Computed values

| Crystal | Space group | Functional | V/N [A^3/atom] |
|---|---|---|---|
| Ba1 Pb1 | P63/mmc | optPBE-vdW | 46 |